[PBEsol] MgGeZnSe3 (P3m1), same cell size and shape as MgSnZnSe3 (remark: doubtful: the gap is so narrow that the bands may be crossed or inverted): computed min. direct gap = 0.968 eV
[PBEsol] CrUBa2O6 (Fm-3m): volume = 14 Å³/atom
[HSE06] YIn2As3 (I4/mmm): density of electronic states g(E) within roughly 0.2 eV on either side of the Fermi level = 0.312 states/eV per atom
[MS-B86bl] Sr2Mo2CP2 (C2/m) (remark: doubtful: it includes the strain energy of another functional's geometry): enthalpy of formation = -0.5 eV atom⁻¹
[PBEsol] Ge3SeTe2 (I4/mmm): enthalpy of formation = -0.1 eV atom⁻¹
[vdW-DF-cx] Cu2BaS2 (I4/mmm), [110] axis strained uniaxially by -0.75%: strain energy Es = 0.296 meV/atom, axial stress under uniaxial loading (tensile positive) = -0.637 GPa
[PBEsol] B20 manganese monosilicide, [001] axis strained uniaxially by +1.5%: net magnetic moment μ = 0.5 μ_B/atom; vs lab value: unstrained MnSi (B20, P213): saturation moment per atom 0.2 μB (spontaneous moment per Mn; helimagnetic in zero field)
[PBEsol] Mg5Na (P6/mmm): bulk modulus B = 26 GPa